RPBE run on Sn impurity at the Σ7 (21-30)[0001] symmetric tilt grain boundary in hexagonal close-packed Ru, solute concentration at the boundary of 1 atom/0.61 nm² (remark: the same calculation in r2SCAN missed its lab check) finished: segregation energy from a substitutional site in bulk Ru (negative if bound) (most stable site) = -1.50 eV